With r2SCAN+rVV10, we obtain for GaMgAgTe₃ (Cm) an atomic volume of 31.4 A^3/atom. Calculations on ZnMg₂S₃ (Cc) (carriers: electrons) with PBEsol, with HSE06's band energies yield an electron mobility along the highest-mobility axis (full matrix elements) of 270 cm2/V·s, an electron weighted mobility μw (mobility × DOS mass^(3/2)) of 33 cm2/V·s, an electron momentum scattering time of 39 fs, a magnitude of the Seebeck coefficient at an electron concentration of 10¹⁸ cm⁻³ in that model of 270 μV K⁻¹, an acoustic-phonon resistivity share ρac/ρ for electrons (nearest 5%) of 5 % and a conduction-band density-of-states mass from the HSE06 band structure of 0.25 mₑ. Calculations on CdBeS2 (Pna21) with r2SCAN+rVV10 yield an enthalpy of formation of -0.99 eV atom⁻¹. With DFT-HSE06, we obtain for CaYO(BO3) (Pnma) a calculated band-gap energy of 6.07 eV. With DFT-r2SCAN, we obtain for NiAs-type SnIr a shear modulus of elasticity of 63 GPa and a modulus of elasticity in tension of 169 GPa. With DFT-r2SCAN, we obtain for CdPt₆Nb (P4/mmm) a shear modulus of elasticity of 87 GPa and a modulus of elasticity in tension of 233 GPa. Calculations on Ba16Mn7SnO32 (C2/m) with r2SCAN+U yield a density of 6.41 g/cm³ and a decomposition energy ΔEd (compound minus competing phases) of 23 meV per atom. Calculations on MnGe2Se4 (Cc) with DFT-HSE06 yield a calculated smallest direct gap of 2.17 eV and a calculated band gap with SOC of 2.16 eV. Calculations on interstitial Si in BiTa7O19 (P-6c2) with the study of a defect (r2SCAN, against HSE06's band edges) yield a defect formation energy (DFE) with EF at the center of the band gap, under defect-favoring growth conditions of 1.10 eV and a formation energy of the interstitial with the Fermi level at midgap, referenced to the pure element of -2.62 eV. With DFT-PBEsol, we obtain for Zr₄HfN₆ (Cmcm) a magnetization M of 0.00 μB/atom. Calculations on the (111) surface plane of SnHg₃Mg₄ (P4/mmm) with DFT-r2SCAN yield a vacuum work function of 4.02 eV. With r2SCAN+D4, we obtain for Nb₅S₂ (I4/mmm) a shear modulus of elasticity of 33 GPa and a modulus of elasticity in tension of 89 GPa. With DFT-r2SCAN, we obtain for the (10-11) surface of Ta4Ni3 (P6/mmm) (no spin) an E_surf of 2.72 J/m2. With r2SCAN+rVV10, we obtain for the (010) surface plane of Ga₅As₃Te₃ (Cm) an E_surf of 0.63 J/m2. Calculations on the (201̄) surface plane of Ga₃PtY₂ (Cm) with DFT-r2SCAN (remark: on the first side of (20−1), with the saddle 0.58 eV below the gas) yield an energy barrier for dissociating gaseous H₂S on the surface (r²SCAN) of 0.00 eV. With DFT-r2SCAN, we obtain for a V_N (q = 0) center in AlTa₃N (Cmcm) a change in net magnetic moment per vacancy of 0.00 Bohr magnetons. With DFT-HSE06, we obtain for samarium orthoaluminate (Pnma) a density of 7.18 g/cm³ and a decomposition energy ΔEd (compound minus competing phases) of -21 meV per atom. In experiments on SmAlO3 (Pnma), the density is 7.161 g/cm³ (perovskite, from unit-cell volume). With DFT-r2SCAN, we obtain for the (101̄1) surface plane of CoMn₃Si₄ (R3) (remark: on the MnSi side of (10−11), next to Mn and Si) a final-state energy for N₂ dissociation onto adjacent sites (r2SCAN) of -0.69 eV. With a fit to the RPA's screening (on r2SCAN's bands), we obtain for ScRhTe (F-43m) a range-separation parameter of 1.38 Å⁻¹. With r2SCAN+U+rVV10, we obtain for CoTi2O5 (Cmcm) a magnetization M of 0.00 μB/atom. Calculations on a Feᵢ center in hexagonal gallium(III) nitride with DFT-r2SCAN yield a binding energy (BE) of one additional Fe atom of -6.24 eV, a volume change on inserting one Fe atom of 16.1 Å3 and a change in total magnetic moment of the cell on adding one Fe atom of 2.07 Bohr magnetons. With DFT-r2SCAN, we obtain for the (100) surface plane of PdSrGe₃ (I4mm) an E_surf of 0.76 J/m2. With an estimate of Ce³⁺'s light (r2SCAN+U ΔSCF and a learned potential's force constants, scaled to measurement), we obtain for Gd(CN2)Cl (P21/m) an estimated Ce³⁺ 5d–4f photoluminescence (PL) energy of 3.07 eV. Calculations on BiSb₃Se₆ (P2₁/m) with r2SCAN+rVV10 yield a calculated band-gap energy of 0.57 eV.